Calculated properties

* tetragonal Gd$_4$Si$_2$O$_7$S$_3$ (I4$_1$/amd): r2SCAN shifted to the HSE06 gap direct absorption edge (α = 1 μm⁻¹) 3.59 eV, calculated optical absorption onset relative to E$_g$ 0.21 eV, direct absorption edge (α = 10 μm⁻¹) 4.49 eV, direct absorption coefficient at 589 nm 0.00 per μm, photovoltaic efficiency limit of a 0.5 μm film from direct optical transitions 0.9 %
* Mg2Pt3O8 (R-3m): r2SCAN shifted to the HSE06 gap direct absorption edge (α = 1 μm⁻¹) 3.57 eV, calculated optical absorption onset relative to E$_g$ 0.06 eV, direct absorption edge (α = 10 μm⁻¹) 3.86 eV, direct absorption coefficient at 589 nm 0.00 per μm, photovoltaic efficiency limit of a 0.5 μm film from direct optical transitions 1.0 %